cubic diamond (carbon), As_C–Cᵢ, charge 0, spin 1/2, about Cs symmetry, nucleus: C with 4 C at 1.50 to 1.56 Å, 2.17 Å from the atom with the most spin, mean of 2 alike; PBEsol on HSE06 geometries (remark: its atoms moved far from the named sites); isotropic HFCC for ¹³C: 40.7 MHz; ¹³C anisotropic hyperfine parameter b (A∥ = a + 2b): 3.78 MHz; atomic spin population (Voronoi partitioning): 0.034 electrons